{"formula": "ZrAl2Si", "sg": "I4/mmm", "case": "(100) surface, 5.7 Å film", "xc": "r2SCAN+rVV10", "remark": "doubtful", "DOS within ~0.2 eV of EF [states/eV per atom]": 0.503}
{"formula": "Zr6In2N (111) surface", "sg": "Fm-3m", "case": "20.6 Å slab", "xc": "r2SCAN+SOC", "DOS within ~0.2 eV of EF [states/eV per atom]": 1.189}
{"formula": "ordered Mg2In2.5Ga0.5", "case": "(001) film, slab thickness of about 14 Å, indexed in the ordered cell, In atoms nearest the surface replaced with Hg", "xc": "DFT-LDA", "remark": "doubtful", "DOS within ~0.2 eV of EF [states/eV per atom]": 0.420}
{"formula": "Ti2CO", "case": "(110) film, about 8 Å thick, with V for the outermost Ti", "xc": "DFT (PBEsol)", "DOS within ~0.2 eV of EF [states/eV per atom]": 0.508, "spin polarisation of the electronic states near the Fermi level [%]": -17.96, "largest local magnetic moment (spin contribution) [μB]": 0.399}